triclinic C8H14NO7V [P-1, triclinic] / r2SCAN+rVV10 / NN H–C separation 1.09 Å / NN C–O separation 1.21 Å / NN N–C separation 1.49 Å / NN V–O separation 1.59 Å
TlGdMnS3 [Cmcm] / r2SCAN+rVV10 / NN Mn–S separation 2.35 Å / NN Gd–S separation 2.76 Å / NN Tl–S separation 3.26 Å
MnAgAu4Al2 [R-3m] / r2SCAN / NN Mn–Au separation 2.67 Å / NN Au–Al separation 2.71 Å / NN Ag–Au separation 2.81 Å
PrRh4B4 [P42/nmc] / r2SCAN / shortest B–B distance 1.81 Å / NN Rh–B separation 2.22 Å / NN Pr–Rh separation 3.00 Å
Au2NiAl [P4/mmm] / r2SCAN / NN Au–Al separation 2.71 Å / NN Au–Ni separation 2.71 Å
rhombohedral Na2LiLaI6 [R3, rhombohedral] / r2SCAN+rVV10 / NN Li–I separation 2.97 Å / NN Na–I separation 3.11 Å / NN La–I separation 3.15 Å
triclinic Fe3Cr2V(PO4)6 [P1, triclinic] / r2SCAN+U / NN P–O separation 1.50 Å / NN Fe–O separation 1.90 Å / NN V–O separation 1.92 Å / NN Cr–O separation 2.03 Å
rhombohedral Ce6SbS12 [R-3, rhombohedral] / r2SCAN+rVV10 / NN Sb–S separation 2.58 Å / NN Ce–S separation 2.76 Å
NbVMn2 [P4/mmm] / r2SCAN / NN V–Mn separation 2.61 Å / NN Nb–Mn separation 2.71 Å
MnSn2Te4 [C2/m] / r2SCAN+rVV10 / NN Mn–Te separation 2.80 Å / NN Sn–Te separation 2.95 Å
trigonal FrPtTeO6 [P312, trigonal] / r2SCAN / NN Te–O separation 1.95 Å / NN Pt–O separation 1.98 Å / NN Fr–O separation 3.12 Å
orthorhombic La3In7 [Cmmm, orthorhombic] / r2SCAN / NN La–In separation 3.31 Å / shortest In–In distance 3.36 Å
V5O6(BO3) [Cmc21] / r2SCAN+U / NN B–O separation 1.35 Å / NN V–O separation 1.84 Å
SrHfRh2 [P4/mmm] / r2SCAN / NN Hf–Rh separation 2.75 Å / NN Sr–Rh separation 3.21 Å
rhombohedral Rh4Zn3Ge [R-3m, rhombohedral] / r2SCAN / NN Rh–Ge separation 2.50 Å / NN Rh–Zn separation 2.54 Å
Ta3Cu2N [P4132] / r2SCAN / NN Ta–N separation 2.15 Å / shortest Cu–Cu distance 2.54 Å